Computed values

When the band of the umbrella of CH3 bonded to Si (3 modes per cell) at the reacting site before the step O-SiMe3* + ZrCl4 → O-ZrCl3* + SiMe3Cl (earlier: SiMe3(NMe2) binds at O-H and loses NMe2 as HNMe2) on α-cristobalite SiO2(101) with a single-silanol density of 4.9 nm⁻² (1.6 nm² cell) is calculated with rev-vdW-DF2 (remark: not checked against measurements), the IR intensity per cell with the field normal to the surface is 17 km/mol.